Simulation summary

With DFT-PBEsol, we obtain for GaN (wurtzite), Sr content 12.5% and Hf content 12.5% of cation sites (zero stress, one Ga36Sr6Hf6N48 SQS supercell, best unconstrained minimum-energy path found for switching 48 f.u.) (remark: not checked against measurements) an activation barrier for ferroelectric switching of 63.8 meV per formula unit.
With DFT-HSE06, we obtain for Pd incorporated on the Al sublattice in ordered In0.5Al0.5P (P-4m2, #115) a highest stable defect charge state of 1 e and a lowest thermodynamically stable charge state of -2 e.
With DFT-PBEsol, we obtain for the band of the O-H stretch of hydrogen-bonded OH bonded to Si (the 3rd highest in wavenumber of 4 such; one mode per cell) at the reacting site before the step Si-O-H* + HfCl4 → Si-O-HfCl3* + HCl (earlier: SiCl4 binds at O-H and loses Cl as HCl, then H2O replaces the grafted group's Cl with OH, releasing HCl (three times)) on SiO2(101) (α-cristobalite, 4.9 single silanols/nm²) (1.6 nm² surface cell) (remark: such values missed their lab check in r2SCAN+rVV10) a ν̃_harm of 3172 cm⁻¹.
Calculations on a Si atom (bonded to 3 C and N; one of 2 alike) of intact adsorbed SiMe3(NHSiMe3) on bare Si0.5Ge0.5(100), with buckled dimers (p(2×2)) (coverage 0.82 per nm²) with HSE06 ΔSCF on r2SCAN+rVV10 geometries (remark: not checked against measurements; one random arrangement of the alloy) yield a Si 2p3/2 binding energy shift referenced to Si bonded to N and 3 C in gaseous SiMe3(NHSiMe3) of 0.61 eV.
Calculations on the band of the rock of PH2 bonded to Si (one mode per cell) at the reacting site after the step PH3(g) → PH2* + H* (at two bonded surface atoms (bare Si and bare Si)) on otherwise H-covered Si(110) (1.3 nm² cell) with r2SCAN+rVV10 (remark: not checked against measurements; the product may have lower forms) yield an infrared intensity I_⊥ (per cell, field perpendicular to the surface plane) of 0.1 km/mol.
Calculations on a Ga atom (bonded to 5 O; to 6 O without the defect; 3.48 Å from the defect) at an O vacancy (charge +2; the missing O was bonded to 3 Ga; nearest metals Ga at 2.0 Å, Ga at 2.1 Å, Ga at 2.7 Å, Ga at 2.7 Å and Zn at 3.2 Å) in amorphous Ga-Zn oxide (Ga:Zn = 5:1) with DFT-r2SCAN (remark: such values missed their lab check; a learned potential made the glass; the sign means little, as η is near 1) yield a nuclear quadrupole coupling constant C_Q of ⁷¹Ga of 17.9 MHz and an EFG tensor asymmetry of 0.99.
Calculations on an In atom (bonded to 3 O and 2 H; to 5 O without the defect; 1.82 Å from the defect) at an O vacancy with two H 4.3 Å away (charge 0; as two H on metals; the missing O was bonded to 4 In; the metals nearest to the vacant site are In at 2.2 Å, In at 2.7 Å, In at 2.7 Å, In at 2.9 Å and Zn at 3.0 Å) in a-InZnO (In:Zn = 1:2) with DFT-r2SCAN (remark: such values missed their lab check, which had only other elements; a learned potential made the glass; includes a lasting rearrangement of the glass) yield a ¹¹⁵In NMR quadrupolar coupling parameter C_Q of -210 MHz and an EFG tensor asymmetry of 0.59.
Calculations on a Ga atom (bonded to 4 O; 2.94 Å from the defect) at interstitial H (charge -1; as a hydroxyl; nearest metals In at 2.4 Å, In at 2.7 Å, In at 2.8 Å, Ga at 2.9 Å and In at 3.4 Å) in In-Ga-Zn oxide (amorphous, 10:1:1 metal atomic ratio) with DFT-r2SCAN (remark: not checked against measurements; a learned potential made the glass; the structure isn't a minimum in HSE06; it may ionize in a larger cell; metals trap two of the electrons, and in HSE06 such forms are almost never as stable as charge +1; includes a lasting rearrangement of the glass; without the cell's charged background, about 0.2 eV higher per unit of positive charge; with the core hole its sign may differ) yield an initial-state chemical shift of the Ga 1s binding energy from its mean in the defect-free film of -0.10 eV and an initial-state Ga 1s core-level binding energy shift relative to the same atom in the defect-free structure of 0.03 eV.
With DFT-HSE06, we obtain for Nb incorporated on the Ga sublattice in gallium nitride (lowest-energy configuration for each charge state) (remark: not checked against measurements) a CTL (+2/+1) referenced to the valence band edge, cell volume changed hydrostatically by -1.5% of 2.342 eV, a CTL (+2/+1) referenced to the valence band edge, cell volume changed hydrostatically by +1.5% of 2.359 eV, a (+2/+1) charge transition level above the VBM at -2% biaxial strain in the (001) plane of 2.288 eV, a (+2/+1) charge transition level above the VBM at +2% biaxial strain in the (001) plane of 2.271 eV, a thermodynamic transition level (+2/+1) relative to the valence band maximum, uniaxial stress along [100] giving -1% strain, energetically preferred orientation of 2.287 eV and a thermodynamic transition level (+2/+1) relative to the valence band maximum, uniaxial stress along [100] giving +1% strain, energetically preferred orientation of 2.308 eV.
With PBEsol ΔSCF on r2SCAN+rVV10 geometries, we obtain for a Cl atom (bonded to Ti; one of 4 alike) of intact adsorbed TiCl4 on AlN(10-10), with one OH on each top Al and one H on each top N (coverage 1.08 per nm²) (remark: not checked against measurements; the surface is metastable, as it has a lower form) a Cl 2p3/2 core-level shift (CLS) from the line of Cl bound to Ti in gas-phase TiCl4 of -3.03 eV.
Calculations on O incorporated on the P sublattice adjacent to S incorporated on the P sublattice in gallium phosphide (charge +1, spin 1/2, about Cs symmetry, nucleus: P with 4 Ga at 2.34 to 2.37 Å, 6.03 Å from the atom with the most spin) with DFT-HSE06 (remark: this charge is never the stable one) yield a Voronoi atomic spin population ρ of 0.011 electrons, a s-orbital spin population in the atom's PAW sphere of 0.001 electrons and a p contribution to the site's PAW-sphere spin magnetisation of 0.006 electrons.
Calculations on atomic N adsorbed on bare β-Si3N4(10-10) (coverage 0.76 per nm²) with HSE06-D3//r2SCAN+rVV10 (remark: not checked against measurements; a bond of the surface opens) yield an E_slab+ads − E_slab − E_ads,free of -3.69 eV and an E(adsorbate/surface) − E(surface) − ½E(N2) of 1.22 eV.